DFT results

We ran linear response in PBEsol on Nb₂GeB₂ (P6̄m2) and found that its electron-phonon coupling strength is 0.37. When SrAu₂GaSi (P4/nmm) is calculated with linear response in PBEsol, the electron-phonon coupling strength is 0.59.